DFT results

## reaction Sc(Me-amd)(Cp)* → Sc(Cp)* + Me-amd* on Sc/Si-terminated ScSi(010) (axes c < a < b), Me-amd: N,N'-dimethylacetamidinate
harmonic transition-state theory on RPBE//rev-vdW-DF2 results
log10(kf/s⁻¹) at 200 °C: -3.5
log10(kf/s⁻¹) at 300 °C: -0.6
log10(kf/s⁻¹) at 400 °C: 1.5
log10 kb (s⁻¹ per site, unit coverages) at 300 °C: 6.6

## reaction Ru(acac)3* → Ru(CH3C(O)CHC(CH2)O)(acac)2* + H* on Ru(0001) predosed with 5.0 CH3 per nm², 1.59 nm² cell, acac: acetylacetonate
harmonic transition-state theory on optB88-vdW//rev-vdW-DF2 results
remark: the same calculation in rev-vdW-DF2 missed its lab check on clean surfaces' barriers; may be too fast, as any rise to the separated fragments isn't counted
log10(kf/s⁻¹) at 200 °C: 11.4
log10(kf/s⁻¹) at 300 °C: 11.7
log10(kf/s⁻¹) at 400 °C: 11.9

## the reaction Ta(CH3)3Cl2* → Ta(CH3)3Cl* + Cl* on Al-terminated Al3Ta(110) precovered with 7.2 Cl per nm², 1.4 nm² cell
harmonic transition-state theory on r²SCAN+rVV10//rev-vdW-DF2 results
remark: the same calculation in rev-vdW-DF2 missed its lab check on clean surfaces' barriers; the surface itself rearranges; the layer rearranges into a lower form than its reference; the layer has a lower arrangement that the search missed; the barrier may be far too high, as the path may not begin at the reactant's lowest pose; counts from the reactant's rearranged layer; may include a further rebuilding of the surface; only an estimate, as no saddle converged; may be too fast, as any rise to the separated fragments isn't counted
log10(kf/s⁻¹) at 200 °C: -5.7
log10(kf/s⁻¹) at 300 °C: -2.3
log10(kf/s⁻¹) at 400 °C: 0.1

## splitting of adsorbed H2 into 2 hydrogen adatoms on the (110) surface of molybdenum precovered with 2.3 ethylcyclopentadienyl ligands per square nanometer, in-plane cell area 1.75 nm²
harmonic transition-state theory on r²SCAN+rVV10//rev-vdW-DF2 results
remark: the same calculation in rev-vdW-DF2 missed its lab check on clean surfaces' barriers; an adsorbed state may be short-lived; it may split as it lands; the saddle has no imaginary mode on a rigid slab; the saddle is mainly another motion than the bond's breaking
log10(kf/s⁻¹) at 200 °C: 12.8
log10(kf/s⁻¹) at 300 °C: 12.8
log10(kf/s⁻¹) at 400 °C: 12.8

## H* + Ni(CH3)Cl* → CH4* + NiCl* on Al-terminated Ni2Al3(10-11)
harmonic transition-state theory on rev-vdW-DF2 results
remark: this method missed its lab check on barriers; the saddle is only one stage's, and another may be higher; DFT didn't follow the whole path
base-10 logarithm of the per-site forward rate constant in s⁻¹ at 200 °C and unit coverages: 0.8
base-10 logarithm of the per-site forward rate constant in s⁻¹ at 300 °C and unit coverages: 2.9
base-10 logarithm of the per-site forward rate constant in s⁻¹ at 400 °C and unit coverages: 4.5
log10 kb (s⁻¹ per site, unit coverages) at 300 °C: 2.2

## decomposition of adsorbed Rh(CH3)(CO)2 to adsorbed Rh(CO)2 and adsorbed CH3 on the Rh(100) surface
harmonic transition-state theory on rev-vdW-DF2 results
remark: this method missed its lab check on barriers
log10(kf/s⁻¹) at 200 °C: 12.3
log10(kf/s⁻¹) at 300 °C: 12.4
log10(kf/s⁻¹) at 400 °C: 12.4
log10 kb (s⁻¹ per site, unit coverages) at 300 °C: 10.5

## dissociation of adsorbed SiHF2 into adsorbed SiHF and F on the Co/Si-terminated CoSi2(110) surface
harmonic transition-state theory on r²SCAN+rVV10//rev-vdW-DF2 results
remark: the same calculation in rev-vdW-DF2 missed its lab check on barriers
log10(kf/s⁻¹) at 200 °C: 5.0
log10(kf/s⁻¹) at 300 °C: 6.5
log10(kf/s⁻¹) at 400 °C: 7.5
log10 kb (s⁻¹ per site, unit coverages) at 300 °C: 9.6

## the reaction SiH3N(CH3)2* → SiH2N(CH3)2* + H* on Co/Si-terminated CoSi(100) precovered with 3.2 Me-amd per nm², 1.56 nm² cell, Me-amd: N,N'-dimethylacetamidinate
harmonic transition-state theory on rev-vdW-DF2 results
remark: this method missed its lab check on clean surfaces' barriers; it may split as it lands; the layer has a lower arrangement that the search missed; may be too fast, as any rise to the separated fragments isn't counted
log10(kf/s⁻¹) at 200 °C: 11.8
log10(kf/s⁻¹) at 300 °C: 12.1
log10(kf/s⁻¹) at 400 °C: 12.3

## reaction AlH(Cp)* → AlH* + (Cp)* on Al/Ru-terminated RuAl(110)
harmonic transition-state theory on optB88-vdW//rev-vdW-DF2 results
remark: the same calculation in rev-vdW-DF2 missed its lab check on barriers; an adsorbate's ring lies on the surface, and has nearly left its metal
log10(kf/s⁻¹) at 200 °C: 9.2
log10(kf/s⁻¹) at 300 °C: 10.1
log10(kf/s⁻¹) at 400 °C: 10.7

## CH3C(CH)CH3* → CH3CCH3* + CH* on the Mo/Si-terminated tetragonal MoSi2(110) surface
harmonic transition-state theory on r²SCAN+rVV10//rev-vdW-DF2 results
remark: the same calculation in rev-vdW-DF2 missed its lab check on barriers; the barrier may be too low, as DFT didn't follow the whole path
log10(kf/s⁻¹) at 200 °C: 7.2
log10(kf/s⁻¹) at 300 °C: 8.4
log10(kf/s⁻¹) at 400 °C: 9.2
log10 kb (s⁻¹ per site, unit coverages) at 300 °C: 1.1

## the reaction SiCl4* → SiCl3* + Cl* on Ru/Si-terminated CsCl-type RuSi(110) precovered with 6.2 CO per nm², 0.97 nm² cell
harmonic transition-state theory on optB88-vdW//rev-vdW-DF2 results
remark: the same calculation in rev-vdW-DF2 missed its lab check on clean surfaces' barriers; may be too fast, as any rise to the separated fragments isn't counted; DFT didn't follow the whole path
log10(kf/s⁻¹) at 200 °C: -0.9
log10(kf/s⁻¹) at 300 °C: 1.3
log10(kf/s⁻¹) at 400 °C: 2.9
log10(reaction probability per collision from the gas) at 300 °C, site blocking by the layer ignored: -9.4

## cyclo[CH2CH2CH2CH2CH2]* → cyclo[CH2CH2CH2CH2CH]* + H* on the Al-terminated (100) surface of NiAl
harmonic transition-state theory on optB88-vdW//rev-vdW-DF2 results
remark: the same calculation in rev-vdW-DF2 missed its lab check on barriers
log10(kf/s⁻¹) at 200 °C: 4.0
log10(kf/s⁻¹) at 300 °C: 5.3
log10(kf/s⁻¹) at 400 °C: 6.3
log10 kb (s⁻¹ per site, unit coverages) at 300 °C: -0.6
log10 of the reactive sticking coefficient at 300 °C: -6.3

## elementary step SiCl3F* → SiCl2F* + Cl* on the Si-terminated (210) surface of HfSi (cell with b < c < a)
harmonic transition-state theory on r²SCAN+rVV10//rev-vdW-DF2 results
remark: the same calculation in rev-vdW-DF2 missed its lab check on barriers; the saddle is mainly another motion than the bond's breaking
log10(kf/s⁻¹) at 200 °C: 9.8
log10(kf/s⁻¹) at 300 °C: 10.3
log10(kf/s⁻¹) at 400 °C: 10.6
log10 kb (s⁻¹ per site, unit coverages) at 300 °C: -7.7
log10 of the reactive sticking coefficient at 300 °C: -0.8

## Al(C2H5)I* → AlI* + C2H5* on the Al/Cu-terminated θ-CuAl2(101) surface
harmonic transition-state theory on optB88-vdW//rev-vdW-DF2 results
remark: the same calculation in rev-vdW-DF2 missed its lab check on barriers
log10(kf/s⁻¹) at 200 °C: 3.1
log10(kf/s⁻¹) at 300 °C: 4.7
log10(kf/s⁻¹) at 400 °C: 5.8
log10 kb (s⁻¹ per site, unit coverages) at 300 °C: 6.6

## reaction of adsorbed IrF6 with adsorbed B to give adsorbed IrF5 and adsorbed BF on Ir(211) pre-covered with 3.7 B atoms per nm², in-plane cell area 1.09 nm²
harmonic transition-state theory on optB88-vdW//rev-vdW-DF2 results
remark: the same calculation in rev-vdW-DF2 missed its lab check on clean surfaces' barriers; the barrier may be too high, as the path starts above the reactants' lowest state; may be too fast, as any rise to the separated fragments isn't counted
base-10 logarithm of the per-site forward rate constant in s⁻¹ at 200 °C and unit coverages: 7.0
base-10 logarithm of the per-site forward rate constant in s⁻¹ at 300 °C and unit coverages: 8.0
base-10 logarithm of the per-site forward rate constant in s⁻¹ at 400 °C and unit coverages: 8.7

## the reaction Al(CH3)ClI* → Al(CH3)Cl* + I* on Al-terminated D023-ZrAl3(110)
harmonic transition-state theory on RPBE//rev-vdW-DF2 results
remark: no saddle, as the path falls straight to the products
log10(kf/s⁻¹) at 200 °C: 13.0
log10(kf/s⁻¹) at 300 °C: 12.9
log10(kf/s⁻¹) at 400 °C: 12.8
log10 kb (s⁻¹ per site, unit coverages) at 300 °C: 10.1
log10 of the reactive sticking coefficient at 300 °C: 0.0